Calculated properties

single Mn adatom at a type-A step edge (square microfacet) of Zn(0001); GGA-PBEsol (remark: the same calculation in r2SCAN+rVV10 missed its lab check on barriers; the adatom is metastable, as it's lower once it enters or rearranges the surface); hopping barrier on the upper terrace: 0.164 eV; hopping barrier along the step's foot: 0.103 eV; barrier for descending the step by a hop, from its upper edge: 0.338 eV; Ehrlich-Schwoebel barrier by a hop (descent saddle less terrace saddle): 0.174 eV; barrier for descending the step by exchange, from its upper edge: 0.164 eV; Ehrlich-Schwoebel barrier by exchange (descent saddle less terrace saddle): 0.000 eV
single Ag adatom at a densely packed step edge of Au(100); GGA-PBEsol (remark: the same calculation in r2SCAN+rVV10 missed its lab check on barriers); hopping barrier on the upper terrace: 0.608 eV; hopping barrier along the step's foot: 0.391 eV; barrier for descending the step by a hop, from its upper edge: 0.773 eV; Ehrlich-Schwoebel barrier by a hop (descent saddle less terrace saddle): 0.159 eV; barrier for descending the step by exchange, from its upper edge: 0.666 eV; Ehrlich-Schwoebel barrier by exchange (descent saddle less terrace saddle): 0.053 eV
single Sn adatom at a densely packed step edge of V(110); RPBE (remark: the same calculation in r2SCAN+rVV10 missed its lab check on barriers); hopping barrier on the upper terrace: 0.076 eV; hopping barrier along the step's foot: 0.207 eV; barrier for descending the step by a hop, from its upper edge: 0.911 eV; Ehrlich-Schwoebel barrier by a hop (descent saddle less terrace saddle): 0.854 eV; barrier for descending the step by exchange, from its upper edge: 0.271 eV; Ehrlich-Schwoebel barrier by exchange (descent saddle less terrace saddle): 0.213 eV
individual Ni adatom at the Rh(111) B-step with triangular microfacets; GGA-PBEsol (remark: the same calculation in r2SCAN+rVV10 missed its lab check on barriers); hopping barrier on the upper terrace: 0.174 eV; hopping barrier along the step's foot: 0.554 eV; barrier for descending the step by a hop, from its upper edge: 0.585 eV; Ehrlich-Schwoebel barrier by a hop (descent saddle less terrace saddle): 0.443 eV; barrier for descending the step by exchange, from its upper edge: 0.508 eV; Ehrlich-Schwoebel barrier by exchange (descent saddle less terrace saddle): 0.366 eV
individual Rh adatom at the Pt(111) B-step with triangular microfacets; r2SCAN+rVV10 (remark: this method missed its lab check on barriers; functionals disagree on its spin; the slab's magnetism may be an artefact); hopping barrier on the upper terrace: 0.199 eV; hopping barrier along the step's foot: 0.480 eV; barrier for descending the step by a hop, from its upper edge: 0.631 eV; Ehrlich-Schwoebel barrier by a hop (descent saddle less terrace saddle): 0.332 eV; barrier for descending the step by exchange, from its upper edge: 0.488 eV; Ehrlich-Schwoebel barrier by exchange (descent saddle less terrace saddle): 0.190 eV